Simulation summary

compound; symmetry; system; method; out-of-plane strain ε_⊥ for the (0001) orientation [%]
rhombohedral lanthanum ferrite; -; (0001) in-plane biaxial strain of -1.5%; DFT (PBE); 1.219
CoNi4Si10; R-3m; +1.2% biaxial strain in the (0001) plane; DFT-LDA; -0.718